Computed values

With HSE03, we obtain for C$_6$H$_6$IP (P2$_1$/m) (-1.6% uniaxial strain along [010]) a theoretical electronic band gap of 3.34 eV.